Crystal & Symmetry & Theory & Result \\
\hline
monoclinic La$_2$CrO$_2$Br$_4$ & P2$_1$/m, #11 & r2SCAN+U & ρ 4.77 g/cc; ΔE vs. competing phases 53 meV atom⁻¹ \\
monoclinic Mn$_5$O$_8$(OH)$_2$ & Cm, #8 & PBE+U & ρ 4.54 g/cc \\
Ni2MnTeO6 & R3 & r²SCAN & ρ 6.10 g/cc; cohesive energy per atom 4.54 eV atom⁻¹ \\
triclinic CsRb(SCN)$_2$ & P1, #1 & r²SCAN & ρ 2.68 g/cc; ΔE vs. competing phases 42 meV atom⁻¹; cohesive energy per atom 4.54 eV atom⁻¹ \\
T2-MgAl2C2 & P-3m1 & r2SCAN+rVV10 & ρ 2.99 g/cc; ΔE vs. competing phases -40 meV atom⁻¹; cohesive energy per atom 5.14 eV atom⁻¹ \\
tetragonal Ti$_2$Co$_2$SnSb & I$\bar{4}$2d, #122 & GGA-PBE & ρ 7.26 g/cc; ΔE vs. competing phases 41 meV atom⁻¹; cohesive energy per atom 4.89 eV atom⁻¹; total density of states (TDOS) at E$_F$ 1.53 per eV per atom \\
MgPd2Ga & Fm-3m & r²SCAN & ρ 8.56 g/cc; ΔE vs. competing phases -13 meV atom⁻¹; total density of states (TDOS) at E$_F$ 0.37 per eV per atom \\
tetragonal Fe$_3$Rh & P4/mmm, #123 & r²SCAN & ρ 8.90 g/cc; ΔE vs. competing phases 12 meV atom⁻¹; cohesive energy per atom 5.01 eV atom⁻¹; total density of states (TDOS) at E$_F$ 0.31 per eV per atom \\